DFT results

cubic Rh (Fm-3m, no. 225), shear plane (110), shear direction [1-10], remaining stresses zero by DFT (r2SCAN) (remark: run without spin, though a magnetic state lies lower at the highest stress; past the first instability in r2SCAN) → shortest Rh–Rh bond length at peak stress among bonds present in the unstrained crystal 2.59 Å, largest separation of initially neighboring rhodium atoms at the highest stress reached 2.88 Å